Simulation summary

TeS in P1, electrons / r2SCAN + spin-orbit coupling (remark: The undoped crystal's own electrons and holes change the coefficient by 10 μV/K or more up to 10¹⁸ per cm³ at 900 K, and the second set's often at heavier doping and lower temperature too. Those values hang on the gap, and on giving electrons and holes the same relaxation time. r2SCAN usually makes a gap too narrow. HSE06 gives these bands a gap of 1.33 eV) / Seebeck coefficient at 900 K (doping 1e+18 per cm³): -330 μV/K / Seebeck coefficient at 900 K (doping 1e+19 per cm³): -434 μV/K / Seebeck coefficient at 900 K (doping 1e+20 per cm³): -256 μV/K / Seebeck coefficient at 900 K (doping 1e+21 per cm³): -136 μV/K